Simulation summary

1. reaction of MoI4 gas with 2 CH3OH gas to form solid molybdenum, 2 HCHO(g) and 4 HI(g): r²SCAN+rVV10//rev-vdW-DF2 (remark: this method missed its lab check, putting depositions too far uphill) reaction energy without zero-point or thermal corrections 4.02 eV, ΔrG at 200 °C, pi = 1 bar for every gas 1.56 eV, ΔrG at 300 °C, pi = 1 bar for every gas 1.19 eV, ΔrG at 400 °C, pi = 1 bar for every gas 0.81 eV
2. reaction Ru(C2H5)Cp(CO)2(g) + 19 O3(g) → Ru(s) + 7 CO2(g) + 2 CO(g) + 19 O2(g) + 5 H2O(g): optB88-vdW//rev-vdW-DF2 (remark: this method missed its lab check, putting depositions too far uphill) reaction energy without zero-point or thermal corrections -63.81 eV, ΔrG at 200 °C, pi = 1 bar for every gas -72.52 eV, ΔrG at 300 °C, pi = 1 bar for every gas -74.39 eV, ΔrG at 400 °C, pi = 1 bar for every gas -76.21 eV